Calculated properties

Al₂S₃ (R3̄c, No. 167), neutral hydrogen interstitial, 40-atom cell, S-rich / PET-MAD-S 1.6 (machine-learned potential) / defect formation energy 1.14 eV
In₂GaN₃ (C2/m, No. 12), neutral gallium monovacancy, under +2.25% of biaxial strain in the (10-10) plane ({211} on the underlying cubic axes), 24-atom cell, from the pure elements / PET-OMat-S (machine-learned potential) / defect formation energy 4.41 eV